{"formula": "gas-phase dissociative electron attachment e⁻ + GaMe(hfac) → GaMe + hfac⁻", "case": "hfac: hexafluoroacetylacetonato", "xc": "B2GP-PLYP-D3(BJ)//ωB97X-D3(BJ)", "remark": "not checked against measurements", "0 K thermochemical limit for the reaction [eV]": -0.65}
{"formula": "amorphous Si₃N₄ with surface densities of 4.3 NH₂ and 4.3 NH per nm²", "case": "full inhibitor layer of 2,2,6,6-tetramethyl-3,5-heptanedione (enol) (bound by Hthd + NH2* → C11H19O2* + NH3), in-plane cell area 1.16 nm², areal density of 1.7 molecules/nm²", "xc": "optB88-vdW//r2SCAN+rVV10", "remark": "r2SCAN+rVV10 missed its lab check on layers' densities and losses; one patch of a glass that a learned potential made; the slab has a lower form; this layer may not form", "mean reaction energy, ΔE_rxn, per molecule [eV]": -0.77, "ΔE_rxn for re-adsorbing the most weakly bound molecule [eV]": -1.01}